Formula & Case & Functional & Remark & Solution energy at the lowest site (from the free gas, negative if bound, median over 5 cells) [eV] \\
\hline
densified amorphous SiO2 & one HF molecule & PBE0-D3(BJ) on r2SCAN+rVV10 geometries & not checked against measurements; the glass is a bond-switching model & -0.32 \\